DFT results

| crystal | space group | theory | magnetization M [Bohr magnetons per atom] |
|---|---|---|---|
| Os2PuSi2 | I4/mmm, no. 139 | DFT (LDA) | 0.98 |